Compound, Space group, Functional, Calculated smallest direct gap [eV]
Sr2Y2AgAuSe6, "Amm2, no. 38", r²SCAN0, 3.290